Computed values

monoclinic Al$_2$Ba$_5$Ge$_7$ in C2/m, #12 by DFT-r2SCAN → C46 1.8 GPa
monoclinic NaP$_4$N$_7$ in C2/c, #15 by DFT-r2SCAN → C46 -11.2 GPa
cubic InHf$_3$B in Pm$\bar{3}$m, #221 by DFT-r2SCAN → C11 297 GPa, C12 49.0 GPa, C44 79.7 GPa
hexagonal AlNi$_4$As$_3$ in P$\bar{6}$m2, #187 by DFT-r2SCAN → C11 201 GPa, C12 131 GPa, C13 115 GPa, C33 216 GPa, C44 75.2 GPa
orthorhombic AlZn$_2$CuSr in Imm2, #44 by DFT-r2SCAN → C44 41.6 GPa, C55 38.8 GPa, C66 20.6 GPa
orthorhombic AlIn$_5$Zr$_6$ in Immm, #71 by DFT-r2SCAN → C44 86.2 GPa, C55 57.8 GPa, C66 86.2 GPa
NiCoP2O7 in C2 by r²SCAN+U → C46 -3.8 GPa
CoPtO4 in P21/c by r²SCAN+U → C11 355 GPa, C12 151 GPa, C13 136 GPa, C22 225 GPa, C23 125 GPa, C33 429 GPa
DyCu4In in F-43m by DFT-r2SCAN → C11 181 GPa, C12 85.9 GPa, C44 67.7 GPa
tetragonal SnPd$_4$Sc$_5$ in P4/mmm, #123 by DFT-r2SCAN → C11 149 GPa, C12 81.7 GPa, C13 88.1 GPa, C33 148 GPa, C44 37.5 GPa, C66 37.1 GPa
orthorhombic ReUB$_4$ in Cmmm, #65 by DFT-r2SCAN → C44 254 GPa, C55 216 GPa, C66 225 GPa
La6SbAs3S2 in C2/m by r²SCAN+rVV10 → C44 72.1 GPa, C55 35.4 GPa, C66 30.7 GPa, C15 19.7 GPa, C25 -9.9 GPa, C35 -8.5 GPa
triclinic MoO$_2$Te in P$\bar{1}$, #2 by r²SCAN+U → C44 35.4 GPa, C55 21.3 GPa, C66 46.4 GPa, C14 37.7 GPa, C15 -11.9 GPa, C16 -9.7 GPa
orthorhombic Cu$_5$Mg$_7$Ca in Imm2, #44 by DFT-r2SCAN → C44 14.4 GPa, C55 17.2 GPa, C66 25.7 GPa
orthorhombic TaBiCa$_2$O$_6$ in Cmc2$_1$, #36 by DFT-r2SCAN → C11 137 GPa, C12 21.4 GPa, C13 46.1 GPa, C22 74.4 GPa, C23 34.1 GPa, C33 179 GPa
monoclinic IrMn$_3$Sc$_2$ in C2/m, #12 by DFT-r2SCAN → C11 172 GPa, C12 53.4 GPa, C13 56.3 GPa, C22 168 GPa, C23 63.5 GPa, C33 236 GPa